Simulation summary

Compound, Symmetry, Theory, Result
Bi2Ba2O2Se3, #12, r2SCAN+rVV10, mean electron effective mass 0.39 electron masses
Ga3V2Ti, #65, r²SCAN, mean Bader charge (Ti) 1.06 e; mean Bader charge (V) 0.59 e; mean Bader charge (Ga) -0.74 e
NpCrYO6, #163, r2SCAN+U, mean Bader charge (Y) 2.33 e; mean Bader charge (Cr) 1.88 e; mean Bader charge (Np) 2.80 e; mean Bader charge (O) -1.17 e
Fe5PdPt6, Cmmm, r²SCAN, states at the Fermi level per eV per atom of its element (Fe 3d) 0.67; states at the Fermi level per eV per atom of its element (Pd 4d) 0.38; states at the Fermi level per eV per atom of its element (Pt 5d) 0.24